Computed values

Formula  Space group  System  Functional  Result
B2NP  Pmc21  -  r²SCAN  maximum first-shell bond length around phosphorus 1.954 Å
TiZr2MoN4 (titanium zirconium molybdenum nitride)  P3m1  in the unit cell of TiNb2MoN4  PBEsol  total magnetic moment per atom 0.0 μB/atom
LaScTa2O8 (lanthanum scandium tantalum oxide)  C2  ε_biax = -1% in the (100) plane  PBEsol  min. optical phonon freq. at Γ (imag. as negative) 83.92 cm-1; relative permittivity ε_r (electronic contribution, averaged over directions) 5.135; directionally averaged long-wavelength refractive index 2.266
VGaF3 (vanadium gallium fluoride)  Pm-3m  -  HSE06  total magnetic moment per atom 0.0 μB/atom